Calculated properties

- gaseous [Ag(OEt)]2: PBE0-D3(BJ) central-atom-to-ligand Ag-O distance 2.221 angstrom, intrinsic atomic orbital (IAO) charge of the central Ag atom 0.67 e, atoms-in-molecules (AIM) charge of the central Ag atom 0.61 e, d(M···M), M = central atom 2.822 angstrom